DFT results

HSE06 hybrid DFT run on wurtzite GaN (P63mc), Ge on Ga's site next to Mn on Ga's site, charge 0, spin 5/2, about C1 symmetry, nucleus: Ga with 4 N at 1.91 to 1.96 Å, 3.17 Å from the atom with the most spin (remark: the isotropic part lacks core polarization) finished: isotropic ⁶⁹Ga hyperfine coupling a = 8.65 MHz, axial ⁶⁹Ga hyperfine coupling b (A∥ = a + 2b) = 0.61 MHz